Simulation summary

## monoclinic VBiSe4 in P2_1/m, monoclinic, starting from the P21 structure
GGA-PBEsol results
energy of formation: -0.32 eV/atom

## tetragonal PbSiC2 in P-4m2, tetragonal
PET-OMAD-S (machine-learned potential) results
energy of formation: 0.76 eV/atom

## WSeTe in P-3m1
PBE+rVV10L results
energy of formation: -0.27 eV/atom

## SnVTe4, 2D form
GGA-PBE results
remark: doubtful: it includes the strain energy of another functional's geometry
energy of formation: -0.16 eV/atom

## trigonal Sn2ZrS5Se in P3m1, trigonal
r2SCAN+D3(BJ) results
energy of formation: -0.99 eV/atom

## AuAg3Sn4 in C2/m
GGA-PBEsol results
energy of formation: -0.07 eV/atom

## triclinic BiLi2AsCl12 in P-1, triclinic
GGA-PBE results
energy of formation: -0.78 eV/atom

## cubic InFe3 in Pm-3m, cubic
PET-OMat-S (machine-learned potential) results
energy of formation: 0.17 eV/atom

## tetragonal CrCu2LiO3 in P4_2/mnm, tetragonal
PBE+U results
energy of formation: -1.31 eV/atom

## CdBi2SnS6, sheet
GGA-PBEsol results
energy of formation: -0.26 eV/atom

## trigonal ordered WTaS1.5Se2.5 in P3m1, trigonal
PBE+D3(BJ) results
energy of formation: -0.80 eV/atom

## wurtzite magnesia in P6_3mc, hexagonal
PBE+D3(BJ) results
energy of formation: -2.59 eV/atom
experimental value: MgO (Fm-3m): formation enthalpy -601.7 kJ/mol (298 K, coarse-crystalline)

## Ba2CaTi3O9 in Cmmm
MACE-MPA-0 (machine-learned potential) results
energy of formation: -3.22 eV/atom

## orthorhombic Pb6Cr2Mo in C222, orthorhombic
PET-OMat-S (machine-learned potential) results
remark: not the ground state
energy of formation: 0.63 eV/atom

## TaNb2P3 in P2/m
GGA-PBEsol results
energy of formation: -0.64 eV/atom

## orthorhombic PbCs2O3 in Cmcm, orthorhombic
GGA-PBEsol results
energy of formation: -1.26 eV/atom

## trigonal NiCo2Cu3 in P-3m1, trigonal
PET-OMat-S (machine-learned potential) results
energy of formation: 0.21 eV/atom

## tetragonal PbSnSr2O6 in P4mm, tetragonal
LDA results
energy of formation: -2.32 eV/atom

## CaSnZr2O6 in P4/mmm
GGA-PBEsol results
energy of formation: -2.83 eV/atom

## PdRu3SiGe3 in Pm
r²SCAN results
remark: doubtful: it includes the strain energy of another functional's geometry
energy of formation: -0.37 eV/atom

## Pb3ZrTi2O9 in Cmm2
SevenNet-0 (machine-learned potential) results
energy of formation: -2.39 eV/atom

## trigonal Cd2CaSb2 in P-3m1, trigonal
PET-MAD-S 1.6 (machine-learned potential) results
energy of formation: -0.59 eV/atom

## ZnSiS3 in R3c
GGA-PBE results
energy of formation: -0.38 eV/atom

## tetragonal CoMnB2 in I-4m2, tetragonal
GGA-PBE results
remark: doubtful: it includes the strain energy of another functional's geometry
energy of formation: -0.42 eV/atom

## cubic NiCo3Si8 in Pm-3m, cubic
BLYP results
remark: doubtful: it includes the strain energy of another functional's geometry
energy of formation: -0.19 eV/atom

## CoCu3Al8 in C2
GGA-PBEsol results
energy of formation: -0.24 eV/atom

## Ba2CaSn3O9 in P-3m1
GGA-PBEsol results
energy of formation: -2.25 eV/atom

## Pb3Nb2SnO9 in Pm
GGA-PBEsol results
energy of formation: -1.95 eV/atom

## tetragonal ordered PbZr0.5Ti0.5O3 in I4mm, tetragonal
MACE-MPA-0+D3(BJ) (machine-learned potential) results
energy of formation: -2.57 eV/atom

## cubic BaTiO3 in Pm-3m
GGA-PBEsol results
energy of formation: -3.22 eV/atom
experimental value: BaTiO3 (tetragonal, P4mm): formation enthalpy -1641 kJ/mol, or -3.402 eV/atom

## rhombohedral ordered AlSe0.5S0.5 in R3m, rhombohedral
PET-MAD-S 1.6+D3(BJ) (machine-learned potential) results
energy of formation: -0.93 eV/atom

## rhombohedral ZnCrTe2 in R-3m, rhombohedral
r²SCAN results
remark: not the ground state; doubtful: it includes the strain energy of another functional's geometry
energy of formation: -0.26 eV/atom